Crystal; Symmetry; Case; Method; Result
Hf1 O8 Sn3; C222; -1.5% biaxial strain in the (001) plane; DFT-r2SCAN; "maximum first-shell bond length around hafnium 2.098 Å; (001) out-of-plane strain 1.777 %"
Ag2 Cd1; I4/mmm; -; SCAN; electronic density of states near the Fermi level (within about 0.2 eV) 0.258 states/eV per atom